Calculated properties

| formula | symmetry | case | functional | remark | result |
|---|---|---|---|---|---|
| Al6 Au1 Cu1 La6 Si4 | P-62m, hexagonal | - | PET-OMat-S (machine-learned potential) | - | ΔH_f -0.60 eV atom⁻¹ |
| silicon ditelluride | P41212, tetragonal | - | PBEsol | - | ΔH_f 0.07 eV atom⁻¹ |
| Pb4 S1 Te3 | C2/m, monoclinic | - | HSE06 | - | unit-cell parameter a 7.805 Å; cell parameter along the b axis 4.507 Å; c 14.95 Å; density ρ 7.972 g/cc; mean distance to the closest neighbouring atom 3.163 Å; Te–neighbour distance averaged over the 6 closest atoms 3.240 Å |
| PtSSe | - | Sb substituting for Se (site 2 of 3) in a sheet, 1 in 9 | r2SCAN+D3(BJ) | doubtful: it includes the strain energy of another functional's geometry | ΔE_sub 1.12 eV |
| Ca1 Ge1 Pd2 Si1 | P4/nmm, tetragonal | neutral palladium-on-calcium antisite defect (Pd_Ca), periodic cell with 30 atoms | r²SCAN | - | mean radial displacement of the defect's first coordination shell (positive outward) -0.028 Å; maximum change in position of a host atom 0.281 Å |
| Sr3ScIn12 | P4/mmm | neutral Sc-on-Sr antisite (site 2 of 2), 32-atom cell | r²SCAN | - | mean radial displacement of the defect's first coordination shell (positive outward) -0.112 Å; maximum change in position of a host atom 0.238 Å |
| AuCoS2 | R-3m | - | PBEsol | - | calculated minimum direct band gap 0.823 eV |
| YHfP2 | R-3m | (11-20) surface, 7.6 Å film | r²SCAN | - | γ_surf 1.61 J/m2 |
| Ag4 Mg1 Ni1 Pd3 | Imm2, orthorhombic | - | BEEF-vdW | - | ΔH_f -0.11 eV atom⁻¹ |
| Mg3 Rh1 Zn8 | Cm, monoclinic | - | LDA | - | near-Fermi-level density of states (DOS, window half-width ≈ 0.4 eV) 0.230 states/eV per atom |
| Al1 Mo4 W1 | C2/m, monoclinic | - | HSE12s | - | near-Fermi-level density of states (DOS, window half-width ≈ 0.4 eV) 0.423 states/eV per atom |
| VRh3 | Pm-3m | Cu substituting for V, 1 in 8 | PET-OMat-S (machine-learned potential) | - | ΔE_sub 1.67 eV |
| As1 Au1 Te4 | C2/m, monoclinic | (010) face, 6.3 Å thick | PET-OMat-S (machine-learned potential) | - | γ_surf 0.22 J/m2 |
| Bi1 La1 Ni2 Sb1 | P4/nmm, tetragonal | (100) face, 9.1 Å thick | r²SCAN | - | workfunction 3.97 eV |
| Ag1 S1 Sc1 Se2 Sr1 | Cmcm, orthorhombic | (110) face, 3.8 Å thick | PET-OMat-S (machine-learned potential) | - | γ_surf 0.53 J/m2 |
| Ir2 Sn3 | C2/c, monoclinic | - | r²SCAN | - | near-Fermi-level density of states (DOS, window half-width ≈ 0.2 eV) 0.341 states/eV per atom |
| Zr3NiCu2Al3 | P-62m | (10-10) surface, 16.9 Å film | LDA | - | workfunction 3.65 eV |
| Ca2SnO4 | Pbam | As substituting for Sn, 1 in 4 | r²SCAN | - | unit-cell parameter a 5.744 Å; cell parameter along the b axis 9.638 Å; c 3.258 Å; average bond length at the dopant site (6 nearest neighbors) 2.041 Å; relative change in volume per atom -1.060 % |
| In3 Pt2 | P-3m1, trigonal | platinum-site iridium (Ir_Pt), 1 in every 12 substituted | r²SCAN | - | unit-cell parameter a 4.556 Å; c 5.581 Å; average bond length at the dopant site (11 nearest neighbors) 2.887 Å; relative change in volume per atom -0.290 % |
| Be2 Mg1 P2 | P-3m1, trigonal | (11-20) face, 7.3 Å thick | HSE06 | - | calculated minimum direct band gap 2.108 eV |
| I5 K2 Mn1 | I4mm, tetragonal | (100) face, 8.3 Å thick | HISS | - | highest spin moment of any atom 4.432 Bohr magnetons |
| Cd1 Li2 Se2 Si1 Te2 | C2, monoclinic | - | rMS-RPBEl | - | volume per atom 28.1 Å^3/atom |
| Sc8Se6TeS5 | P2/m | - | MACE-MPA-0+D3(BJ) (machine-learned potential) | - | bulk elastic modulus 42 GPa |
| Mg1 Se2 Te1 Zn2 | Cm, monoclinic | - | r²SCAN | - | unit-cell parameter a 7.220 Å; cell parameter along the b axis 12.63 Å; c 4.163 Å; density ρ 4.715 g/cc; mean distance to the closest neighbouring atom 2.506 Å; Te–neighbour distance averaged over the 4 closest atoms 2.691 Å |